First-principles data

monoclinic KCN (potassium cyanide) (Cc, No. 9), (0 1 0) surface plane, 8.7 Å slab / LDA / calculated direct band gap 5.135 eV
Cu2FeAlO4 (P-3m1) / BEEF-vdW / density of states N(E) averaged over approximately E<sub>F</sub> ± 0.2 eV 0.520 states/eV per atom / spin polarization around the Fermi energy 3.61 % / largest local magnetic moment (spin contribution) 3.654 Bohr magnetons
(1 1 0) tetragonal V<sub>4</sub>WIr<sub>5</sub> surface (P4/mmm, No. 123), 3.9 Å slab / HISS / calculated band gap E<sub>g</sub> 0.00 eV
InGa2Te2Se (Cm), sheet, 1 layer / PBEsol+D3 (remark: doubtful: it includes the strain energy of another functional's geometry) / ΔH<sub>f</sub> -0.28 eV per atom
tetragonal Cu<sub>2</sub>SiSe<sub>4</sub> (I-42m, No. 121) / PBEsol / C33 73.28 GPa / C44 21.15 GPa / ν<sub>H</sub> 0.360 / polycrystalline P-wave velocity 3.358 km/s / transverse acoustic velocity v<sub>T</sub> in polycrystalline form 1.570 km/s / Debye temperature (elastic) 190.5 K
K2IrBr6 (C2/m), (001) surface, 11.9 Å film / r2SCAN / density of states N(E) averaged over approximately E<sub>F</sub> ± 0.2 eV 0.466 states/eV per atom / spin polarization around the Fermi energy -86.18 % / largest local magnetic moment (spin contribution) 0.584 Bohr magnetons
wolframite-type scandium niobate, calcium-for-scandium substitution (CaSc), 1 out of 4 / PBEsol / substitution energy E<sub>sub</sub> 3.85 eV
tetragonal Zr<sub>4</sub>AuAs (P4/mcc, No. 124), scandium-for-zirconium substitution (ScZr), 1 out of 16 / GAM / density of states N(E) averaged over approximately E<sub>F</sub> ± 0.4 eV 0.857 states/eV per atom
(0 0 1) orthorhombic Mn<sub>6</sub>Co<sub>5</sub>Pt surface (Immm, No. 71), 12.1 Å slab / r2SCAN / magnetization M 2.39 Bohr magnetons per atom
(1 0 0) monoclinic TiAl<sub>6</sub> surface (C2/m, No. 12), 4.7 Å slab / PBEsol / surface formation energy 1.06 J/m2
Fe2CoB2 (P4/mbm), (101) surface, 7.6 Å film / PET-OMat-S (machine-learned potential) / surface formation energy 2.83 J/m2
PbCdSnS3 (P3m1), (11-20) surface, 8.1 Å film / HSE06 / calculated band gap E<sub>g</sub> 2.12 eV